First-principles data

the reactant complex of the gas-phase protolysis Sc(acac)3 + HI → Sc(acac)2I + Hacac (singlet; Hacac: acetylacetone (enol), acac: acetylacetonate) was studied in ωB97X-D3(BJ), where its distance between the Sc and O atoms whose bond is broken in the reaction equals 2.11 Å, its bond order (Mayer) of the Sc–O bond broken on going from reactants to products equals 0.64, its distance between the H and I atoms whose bond is broken in the reaction equals 2.06 Å, its bond order (Mayer) of the H–I bond broken on going from reactants to products equals 0.50, its distance between the Sc and I atoms that become bonded in the reaction equals 4.56 Å and its Mayer bond order of the Sc–I bond formed in the reaction equals 0.00.